Calculations on the reaction O-SiHCl2* + NH3 → O-SiHCl(NH2)* + HCl (co-reactant's ligand exchange; following O-H* + SiHCl3 → O-SiHCl2* + HCl; the grafted Si is bonded to one O of the surface) on α-cristobalite SiO₂(101) with single silanols (one OH per surface Si) at 4.9 per nm² (A = 1.63 nm² per surface cell) with ωB97M-V//r2SCAN+rVV10 with a CCSD(T) cluster correction (remark: not checked against measurements) yield an E_ads of the unreacted molecule (negative = bound) of -0.62 eV, an E(separated products) − E(separated reactants) of 0.18 eV, a pre-desorption reaction energy, from separated reactants to adsorbed products of -0.25 eV and an E_des of the gaseous product of 0.43 eV.
Calculations on the etch step (*Si)3Si• + SF6(g) → (*Si)3SiF + SF5(g) (the dangling bond taking F from SF6) on H/Si(111) at a coverage of one H on every top-layer Si atom (simulation cell of 1.15 nm²) with HSE06-D3(BJ)//r2SCAN+rVV10 with a ωB97M-V cluster correction (remark: not checked against measurements) yield an adsorption energy ΔE_ads of the unreacted species (more negative = more strongly bound) of -0.17 eV, a net energy change from isolated reactants to isolated products of -1.40 eV, an energy change on forming the adsorbed products from the separated reactants of -1.66 eV and a desorption energy of the gas-phase product of 0.26 eV.
Calculations on the etch step (*Si)2(*SiH)GeF + HF(g) → (*Si)2GeF2 + *SiH2 (HF breaking the Ge-Si dimer bond) on Si₀.₅Ge₀.₅(100)(2×1) with one H per dimer atom (Ge site with initial d(Ge–F) = 1.76 Å and d(Ge–Si) = 2.40, 2.41, 2.45 Å, 1.22 nm² supercell) with RPBE//r2SCAN+rVV10 (remark: not checked against measurements; one random arrangement of the alloy) yield an adsorption energy E_ads prior to reaction, with negative values for exothermic adsorption of -0.17 eV and an energy of reaction, separated reactants to product of -0.23 eV.
With r2SCAN+rVV10, we obtain for the etch step (*N)SnF3 + H2O(g) → *NH + SnF3(OH)(g) (H2O breaking the last Sn-N back bond; once the site has reacted with 2 HF; Sn in place of the reacting Si atom; the site also has a dative bond to *NH; the site also has a dative bond to *NH2) on β-Si₃N₄(0001) with 6.0 × 10¹⁴ NH₂/cm² and 6.0 × 10¹⁴ NH/cm² (simulation cell of 1.50 nm²) (remark: not checked against measurements) an adsorption energy ΔE_ads of the unreacted species (more negative = more strongly bound) of -0.57 eV, a net energy change from isolated reactants to isolated products of 1.64 eV, a ΔE_rxn (separated reactants → separated products, best site found) of 1.51 eV, an energy change on forming the adsorbed products from the separated reactants of -0.97 eV and a desorption energy of the gas-phase product of 2.61 eV.
Calculations on the reaction O-Zr(NMe2)3* + H2O → O-Zr(NMe2)2(OH)* + HNMe2 (co-reactant's ligand exchange; following O-H* + Zr(NMe2)4 → O-Zr(NMe2)3* + HNMe2; the grafted Zr is bonded to one O and one OH of the surface) on a-InGaZnO₄ with 6.9 OH/nm² (A = 1.16 nm² per surface cell) with rev-vdW-DF2//r2SCAN+rVV10 (remark: not checked against measurements; one patch of a glass that a learned potential made) yield an E_ads of the unreacted molecule (negative = bound) of -1.06 eV, an E(separated products) − E(separated reactants) of -1.03 eV, a pre-desorption reaction energy, from separated reactants to adsorbed products of -1.25 eV and an E_des of the gaseous product of 0.21 eV.
With rev-vdW-DF2//r2SCAN+rVV10, we obtain for the reaction H2(g) + Cl* → H* + HCl(g) (exchange with a surface group; the two bonds swap partners) at a surface Ge atom on chlorine-covered germanium (111) surface (A = 1.25 nm² per surface cell) (remark: not checked against measurements) an E_ads of the unreacted molecule (negative = bound) of -0.03 eV, an E(separated products) − E(separated reactants) of 0.56 eV, a pre-desorption reaction energy, from separated reactants to adsorbed products of 0.37 eV and an E_des of the gaseous product of 0.19 eV.
With r2SCAN+rVV10, we obtain for the reaction AlCl3(g) → AlCl2* + Cl* (dissociative adsorption; AlCl2 goes to the C atom and Cl to the Si atom) at an atom of a step's edge and the lower terrace's nearest (bare C and bare Si) on H-covered 4H-SiC(0001) with bilayer steps, apart from the reacting sites (A = 2.62 nm² per surface cell) (remark: not checked against measurements) an E_ads of the unreacted molecule (negative = bound) of -3.65 eV.